Computed values

## HfZrCN [I-4m2], (100) surface, 11.5 Å film
r²SCAN results
surface energy: 1.65 J/m2

## V4InC2As [P-6m2, no. 187], (11-20)-oriented surface, film thickness 7.6 Å
PBEsol results
surface energy: 2.56 J/m2

## V2PtNi8 [C2/m, no. 12], (001)-oriented surface, film thickness 10.8 Å
r²SCAN results
remark: doubtful: it includes the strain energy of another functional's geometry
surface energy: 2.75 J/m2

## YGaSe2 [R-3m], (11-20) surface, 6.0 Å film
PBEsol results
surface energy: 0.81 J/m2

## Au3Sb2 [R-3m, no. 166], (11-20)-oriented surface, film thickness 4.0 Å
SevenNet-0 (machine-learned potential) results
surface energy: 0.46 J/m2

## TiRh3 [Pm-3m, no. 221], (111)-oriented surface, film thickness 13.2 Å
HSE06 results
remark: doubtful: it includes the strain energy of another functional's geometry
surface energy: 2.33 J/m2

## Sc3HfC2S2 [P3m1], (11-20) surface, 8.5 Å film
PET-OMat-S (machine-learned potential) results
surface energy: 1.81 J/m2

## PbGeTeO6 [P312], (11-20) surface, 10.2 Å film
HISS+SOC results
remark: doubtful: it includes the strain energy of another functional's geometry
surface energy: 0.95 J/m2